Calculated properties

According to transition-state theory on r2SCAN+rVV10, the reaction O-H* + InMe3 → O-InMe2* + CH4 (InMe3 = trimethylindium) at a full inhibitor layer of (dimethylamino)trimethylsilane (bound by SiMe3(NMe2) + H* → SiC3H9* + C2H7N; 2.8 per nm²) on a-SiO2 (4.1 OH/nm²) (surface cell area 1.45 nm², p = 10 Pa) (remark: not checked against measurements; one patch of a glass that a learned potential made; the slab has a lower form; with estimated vibrations) has a log10 of the net rate per site in s⁻¹, ignoring competing reactions (150 °C) of -9.7, a log10 of the net rate per site in s⁻¹, ignoring competing reactions (250 °C) of -8.4 and a log10 of the net rate per site in s⁻¹, ignoring competing reactions (350 °C) of -7.5.